PBEsol run on AgAuSc, film with its surfaces parallel to the (110) planes, about 7 Å thick finished: electronic DOS in a window of about ±0.2 eV centered on the Fermi energy = 0.694 states/eV per atom
HSE12s run on SnZrHf in Pnma, #62, neutral Sn vacancy (V_Sn), 24-atom cell finished: electronic DOS in a window of about ±0.4 eV centered on the Fermi energy = 0.751 states/eV per atom
mBEEF run on NbTa₂TiC₄ in I4̄m2, #119 finished: theoretical VBM–CBM gap = 0.0 eV
PBEsol run on SnPb₄Se₅(110) surface in C2/m, #12, 8.1 Å film finished: E_vac − E_VBM = 4.7 eV
HSE06 run on RhAuCuZn in F-43m, (110) surface, 10.6 Å film finished: electronic DOS in a window of about ±0.2 eV centered on the Fermi energy = 0.209 states/eV per atom
HSE06 run on In₂Sc₂K₃CsO₈ in C2/m, #12 finished: formation enthalpy = -2.2 eV/atom
PBEsol+U run on Co₂GdB₂ in I4/mmm, #139 finished: net spin moment = 1.4 Bohr magnetons per atom; vs measured: saturation moment per atom 1.28 μB
r2SCAN run on CoSe, As-on-Se substitution (As_Se) in a sheet, 1 in 18 finished: theoretical E_LUMO − E_HOMO = 0.000 eV
TPSS run on BiSeBr in P3m1, #156, two-dimensional (2D) nanosheet, 2 layers finished: mh* (harmonic average over directions) = 1.161 m0
SevenNet-0 (machine-learned potential) run on InAg₄Au in Cmmm, #65 (remark: without LO-TO splitting) finished: highest phonon wavenumber at q = 0 (without LO–TO splitting) = 134 cm⁻¹
r2SCAN+D4 run on Bi₂AgO₃F(010) surface in P2₁/m, #11, 8.9 Å film finished: specific surface energy = 0.5 J/m²
HISS run on rutile MoO2 in P42/mnm, (110) surface, 6.9 Å film finished: electronic DOS in a window of about ±0.2 eV centered on the Fermi energy = 0.359 states/eV per atom